Calculated properties

SnGe3Se2Te2 (No. 6), biaxial ε_∥ = -3%, (001) plane
functional: rev-vdW-DF2
largest Se–ligand distance in the first coordination shell: 3.064 Å
strain along the (001) plane normal: 0.939 %

Pb6S5Se (No. 12), at 2 GPa
functional: GGA-PBEsol
largest Se–ligand distance in the first coordination shell: 2.992 Å
change in cell volume: -3.091 %

NbMo3S3Se2Te3 (No. 6), +2.25% strain applied along the [100] axis
functional: PBE+D3(BJ)
largest Se–ligand distance in the first coordination shell: 2.563 Å
mean transverse strain ε_trans: -0.393 %

HfTaS2Se2 (No. 6), biaxial ε_∥ = +3%, (100) plane
functional: PBE+D3(BJ)
largest Se–ligand distance in the first coordination shell: 2.688 Å
strain along the (100) plane normal: -1.176 %

SnZrGe2Se8 (Pmm2), at 2 GPa
functional: PBE+D3(BJ)
largest Se–ligand distance in the first coordination shell: 2.771 Å
change in cell volume: -5.109 %

Pb7Bi4Se13 (No. 12), -1% strain applied along the [100] axis
functional: GGA-PBEsol
largest Se–ligand distance in the first coordination shell: 3.625 Å
mean transverse strain ε_trans: 0.352 %

Mo3VSe4Te4 (No. 8), +0.5% strain applied along the [100] axis
functional: r²SCAN+rVV10
largest Se–ligand distance in the first coordination shell: 2.543 Å
mean transverse strain ε_trans: -0.056 %

marcasite-type iron diselenide
functional: GGA-PBE
largest Se–ligand distance in the first coordination shell: 2.595 Å

Bi3Se4Br (No. 12), +1.6% strain applied along the [010] axis
functional: GGA-PBEsol
largest Se–ligand distance in the first coordination shell: 2.847 Å
mean transverse strain ε_trans: -0.473 %

BiSbSeTe2 (No. 8), biaxial ε_∥ = -2%, (001) plane
functional: PBE+D3(BJ)
largest Se–ligand distance in the first coordination shell: 2.883 Å
strain along the (001) plane normal: 1.925 %

In6Se7 (No. 11), +1% strain applied along the [100] axis
functional: r²SCAN
largest Se–ligand distance in the first coordination shell: 3.155 Å
mean transverse strain ε_trans: -0.296 %

Pb6SSe2Te3 (No. 12), biaxial ε_∥ = +1.2%, (001) plane
functional: GGA-PBEsol
largest Se–ligand distance in the first coordination shell: 3.077 Å
strain along the (001) plane normal: -1.339 %

tetraindium triselenide (In4Se3) (No. 58), biaxial ε_∥ = +3.6%, (001) plane
functional: GGA-PBEsol
largest Se–ligand distance in the first coordination shell: 3.137 Å
strain along the (001) plane normal: -2.604 %

Cd5HgSe6 (No. 8), +2.4% strain applied along the [100] axis
functional: GGA-PBEsol
largest Se–ligand distance in the first coordination shell: 2.670 Å
mean transverse strain ε_trans: -0.878 %

W4S5Se3 (No. 6), biaxial ε_∥ = -1%, (001) plane
functional: PBE+D3(BJ)
largest Se–ligand distance in the first coordination shell: 2.525 Å
strain along the (001) plane normal: 0.356 %

La2AuCuSe4 (No. 28), biaxial ε_∥ = -3.6%, (001) plane
functional: GGA-PBEsol
largest Se–ligand distance in the first coordination shell: 2.964 Å
strain along the (001) plane normal: 4.525 %

Cu3VSe2S2 (No. 35), biaxial ε_∥ = -1.2%, (010) plane
functional: r²SCAN
largest Se–ligand distance in the first coordination shell: 2.415 Å
strain along the (010) plane normal: 0.895 %

NbW2MoSe8 (No. 25)
functional: PBE+D3(BJ)
largest Se–ligand distance in the first coordination shell: 2.584 Å

Hf2ZrSe5Te (No. 8), biaxial ε_∥ = -3%, (100) plane
functional: PBE+D3(BJ)
largest Se–ligand distance in the first coordination shell: 2.714 Å
strain along the (100) plane normal: 2.588 %

Sb2Se3 (Pnma), -1.5% uniaxial strain along [001]
functional: PBE+D3(BJ)
largest Se–ligand distance in the first coordination shell: 2.787 Å
mean transverse strain ε_trans: 0.480 %

KFeSe2 (No. 15), biaxial ε_∥ = -1%, (001) plane
functional: r²SCAN
largest Se–ligand distance in the first coordination shell: 2.364 Å
strain along the (001) plane normal: 0.331 %

Nb2WMoSe8 (Pmm2)
functional: r²SCAN+D3(BJ)
largest Se–ligand distance in the first coordination shell: 2.604 Å

Sn2SSe3 (No. 10), biaxial ε_∥ = +2.4%, (001) plane
functional: PBE+D3(BJ)
largest Se–ligand distance in the first coordination shell: 2.747 Å
strain along the (001) plane normal: -2.932 %

triiron tetraselenide (Fe3Se4) (No. 12), biaxial ε_∥ = -1.6%, (010) plane
functional: GGA-PBEsol
largest Se–ligand distance in the first coordination shell: 2.509 Å

SnSSe (No. 12), -2% strain applied along the [010] axis
functional: PBE+D3(BJ)
largest Se–ligand distance in the first coordination shell: 2.713 Å
mean transverse strain ε_trans: 0.573 %

Cd6S3Se2Te (Cm), -0.5% uniaxial strain along [001]
functional: GGA-PBEsol
largest Se–ligand distance in the first coordination shell: 2.654 Å
mean transverse strain ε_trans: 0.192 %

HfPtSe4 (P2/m), -1% biaxial strain in the (100) plane
functional: PBE+D3(BJ)
largest Se–ligand distance in the first coordination shell: 2.661 Å
strain along the (100) plane normal: 0.876 %

Mg6SnZnSe8 (C2/m), -2% biaxial strain in the (001) plane
functional: GGA-PBE
largest Se–ligand distance in the first coordination shell: 2.895 Å
strain along the (001) plane normal: 1.370 %

SnPtSe4 (C2/m), -1.2% biaxial strain in the (100) plane
functional: PBE+D3(BJ)
largest Se–ligand distance in the first coordination shell: 2.699 Å
strain along the (100) plane normal: 2.470 %

Nb2W2S7Se (Pm), -2.4% uniaxial strain along [100]
functional: PBE+D3(BJ)
largest Se–ligand distance in the first coordination shell: 2.572 Å
mean transverse strain ε_trans: 0.425 %

Pb6S3SeTe2 (C2/m), +0.5% biaxial strain in the (100) plane
functional: GGA-PBE
largest Se–ligand distance in the first coordination shell: 3.143 Å
strain along the (100) plane normal: -0.357 %

Pb4Sn2S4TeSe (No. 38)
functional: GGA-PBE
largest Se–ligand distance in the first coordination shell: 3.109 Å